Calculated properties

With DFT-r2SCAN, we obtain for an O atom (bonded to 2 In and 1 Ga; 3.90 Å from the defect) at interstitial H (charge -1; as a hydroxyl; nearest metals Zn at 2.4 Å, Ga at 2.4 Å, Zn at 2.5 Å, In at 2.7 Å and In at 2.8 Å) in InGaZnO4 with an amorphous structure (remark: not checked against measurements; a learned potential made the glass; metals trap two of the electrons, and in HSE06 such forms are almost never as stable as charge +1; without the cell's charged background, about 0.2 eV higher per unit of positive charge; with the core hole its sign may differ) an initial-state contribution to the O 1s binding energy shift from the average over O atoms in the defect-free film of -0.12 eV and an initial-state oxygen 1s core-electron binding energy minus that of the same atom without the defect of 0.04 eV.